Calculated properties

At the r2SCAN meta-GGA level, an O atom (bonded to 3 In and 1 Ga at 1.93 to 2.55 Å) in amorphous oxide of In and Ga in the atomic ratio 1:1 (pristine structure from quench run 1) (remark: such values missed their lab check; a learned potential made the glass) shows a ¹⁷O quadrupole coupling C_Q (eQV_zz/h) of 2.65 MHz and an EFG tensor asymmetry of 0.71.